DFT results

formula	symmetry	system	theory	result
SrHg2In2	I4/mmm	(100) surface, 9.1 Å film	PBEsol	surface energy γ 0.69 J m-2
RuIr$_3$Co$_3$	P6$_3$/m, No. 176	palladium dopant on a ruthenium site, site fraction 1/4	PBEsol	a 6.930 Å; c lattice constant 4.202 Å; average of the 12 shortest interatomic distances from the doping site 2.616 Å; change in cell volume per atom 0.551 %
Hf$_3$Ta$_2$Ga$_3$	P$\bar{3}$1m, No. 162	neutral hafnium-site vacancy, 48 atoms/cell	PBEsol	density of states within about 0.4 eV of the Fermi energy 0.650 states/eV per atom
Cd3ZnO4	Pmn21	Ga substituting for Cd (site 1 of 2), 1 in 12	r2SCAN	a 6.940 Å; lattice constant b 6.099 Å; c lattice constant 5.574 Å; average of the 4 shortest interatomic distances from the doping site 1.880 Å; change in cell volume per atom -1.829 %